We ran DFT-HSE06 on N on O's site near the interface of amorphous Al2O3 on amorphous InGaZn4O7 (0.0 Å into the amorphous Al2O3 from interface 1, at a site bonded to 2 Al + 2 Zn) (remark: one site in one model; a metastable level; includes a wider rearrangement of the stack; this method missed its lab check) and found that its transition level above valence band of amorphous InGaZn4O7 (+2/-1) is 1.61 eV.

We ran DFT-HSE06 on interstitial O near the interface of amorphous HfO2 on amorphous InGaZn4O7 (4.0 Å into the amorphous InGaZn4O7 from interface 2, bonded to 1 O at charge +2, bonded to 4 Zn at charge -2) (remark: one site in one model; not converged with the cell's size; this method missed its lab check) and found that its transition level above valence band of amorphous InGaZn4O7 (+2/+1) is 1.10 eV, its transition level below conduction band of amorphous InGaZn4O7 (+2/+1) is 1.37 eV, its transition level above valence band of amorphous HfO2 (+2/+1) is 1.13 eV, its transition level below conduction band of amorphous HfO2 (+2/+1) is 4.42 eV, its transition level above valence band of amorphous InGaZn4O7 (+1/0) is 1.25 eV and its transition level below conduction band of amorphous InGaZn4O7 (+1/0) is 1.22 eV.